Formula & Case & Theory & Remark & Result \\
\hline
amorphous HfO2 with 6.7 OH per nm² & reaction O-H* + HfCl4 → O-HfCl3* + HCl at a full inhibitor layer of pinacolborane (bound by HBpin + H* → BC6H12O2* + H2; 3.3 per nm²), less one molecule per cell,, 1.19 nm² cell, gas at 10 Pa & transition-state theory on HSE06-D3(BJ)//r²SCAN+rVV10 & not checked against measurements; from a constrained structure, not a true saddle; one patch of a glass that a learned potential made; the rate leaves out the wait in a deeper state, so may be far too fast; the top may be a constrained point on the way into the layer; with estimated vibrations & Arrhenius activation energy for reaction from the adsorbed state (250 °C) 0.03 eV; decadic logarithm of the rate coefficient in s⁻¹ for reaction out of the adsorbed state at 250 °C 12.2; base-10 logarithm of the reverse rate coefficient in s⁻¹ at 250 °C 7.3; log10 of the reactive sticking probability at 250 °C 0.0 \\
bare TiN(100) & reaction Mo(CO)6 → Mo(CO)5* + CO* at a full inhibitor layer of 1-octanethiol (bound by OctSH → C8H17S* + ½ H2; 5.6 per nm²), 1.78 nm² cell, gas at 10 Pa & transition-state theory on rev-vdW-DF2//r²SCAN+rVV10 & not checked against measurements; from a constrained structure, not a true saddle; other bonds change too; with estimated vibrations & Arrhenius activation energy for reaction from the adsorbed state (250 °C) 8.91 eV; decadic logarithm of the rate coefficient in s⁻¹ for reaction out of the adsorbed state at 250 °C -75.3; log10 of the reactive sticking probability at 250 °C -90.3 \\
bare Cu(111) & reaction Cu-[C4H11Si]* + HfCl4 → Cu-HfCl3* + [C4H11Si]Cl at a full inhibitor layer of butylsilane (bound by SiH3(nBu) → SiC4H11* + ½ H2; 6.1 per nm²), less one molecule per cell,, 1.48 nm² cell, gas at 10 Pa & transition-state theory on optB88-vdW//r²SCAN+rVV10 & not checked against measurements; from a constrained structure, not a true saddle; with estimated vibrations & Arrhenius activation energy for reaction from the adsorbed state (250 °C) 2.49 eV; decadic logarithm of the rate coefficient in s⁻¹ for reaction out of the adsorbed state at 250 °C -11.2; base-10 logarithm of the reverse rate coefficient in s⁻¹ at 250 °C 8.7; log10 of the reactive sticking probability at 250 °C -22.6 \\
amorphous SiO$_{2}$ surface bearing 4.1 OH groups per nm² & reaction [C7H5O2]* + MoO2Cl2 → Cl* + [C7H5O2]MoO2Cl at a full inhibitor layer of benzoic acid (bound by PhCOOH + OH* → C7H5O2* + H2O; 3.4 per nm²), in-plane cell area 1.45 nm², pressure of the gas 10 Pa & transition-state theory on r²SCAN+rVV10 & not checked against measurements; a higher saddle may lie on the way; from a constrained structure, not a true saddle; one patch of a glass that a learned potential made; the slab has a lower form; with estimated vibrations & Arrhenius activation energy for reaction from the adsorbed state (400 °C) 1.45 eV \\
bare (110) face of tungsten & reaction AlMe2(OiPr) → AlMe(OiPr)* + Me* (AlMe2(OiPr) = isopropoxodimethylaluminium) at a full inhibitor layer of butanethiol (bound by BuSH → C4H9S* + ½ H2; 6.1 per nm²), less one molecule per cell,, in-plane cell area 1.48 nm², pressure of the gas 10 Pa & transition-state theory on rev-vdW-DF2//r²SCAN+rVV10 & not checked against measurements; from a constrained structure, not a true saddle; the inhibitors move aside, over an unknown barrier; the reference layer relaxed to a lower form; the top may be a constrained point on the way into the layer; with estimated vibrations & Arrhenius activation energy for reaction from the adsorbed state (250 °C) 0.93 eV; decadic logarithm of the rate coefficient in s⁻¹ for reaction out of the adsorbed state at 250 °C 3.1; base-10 logarithm of the reverse rate coefficient in s⁻¹ at 250 °C 3.5; log10(r$_{fwd}$ / s⁻¹) per site at 250 °C, reverse reaction neglected -6.4 \\